Computed values

intermetallic Fe$_{2}$Ni$_{3}$Al$_{3}$ in No. 38 was studied in MS-PBEl (remark: doubtful: it includes the strain energy of another functional's geometry), where its energy of mixing from Fe5Al3 and Ni5Al3 in the Cmmm structure equals -42.81 meV/atom.